Simulation summary

the gas-phase ligand exchange Nb((CH3)3CN)(N(CH3)2)3 + AlH(CH3)2 → NbH((CH3)3CN)(N(CH3)2)2 + Al(N(CH3)2)(CH3)2 / PW6B95-D3(BJ)//ωB97X-D3(BJ) (remark: not checked against measurements) / reaction enthalpy ΔH_r (298 K): -6.2 kJ mol⁻¹
ligand-exchange reaction SiH2(CH3)[N(CH3)2] + SiH4 → SiH3N(CH3)2 + SiH3CH3 in the gas phase / ωB97M-V//ωB97X-D3(BJ) (remark: not checked against measurements) / reaction enthalpy ΔH_r (298 K): 6.6 kJ mol⁻¹ / reaction free energy ΔG at 100 °C and 1 bar: -0.2 kJ mol⁻¹ / reaction free energy ΔG at 200 °C and 1 bar: -2.4 kJ mol⁻¹ / reaction free energy ΔG at 300 °C and 1 bar: -4.6 kJ mol⁻¹ / reaction free energy ΔG at 400 °C and 1 bar: -7.0 kJ mol⁻¹